We ran r2SCAN on WAlO4 (Cmmm) (-4.5% axial strain along [001] at fixed cross-section) and found that its mean nearest-neighbour distance is 1.866 Å, its shortest O nearest-neighbour distance is 1.853 Å and its maximum distance from O to its first-shell neighbors is 1.979 Å.
When Tl2Ga2Se3Te (R3m) (+1.6% isotropic strain within the (0001) plane) is calculated with PBE0+SOC, the theoretical electronic band gap is 0.7 eV.